DFT results

compound, symmetry, case, theory, remark, ΔE vs. FM start [meV per Mn atom]
rhombohedral Al4MnPd2, "R-3m, no. 166", AFM stacking of FM (0001) layers, HISS, doubtful: it includes the strain energy of another functional's geometry, -25.30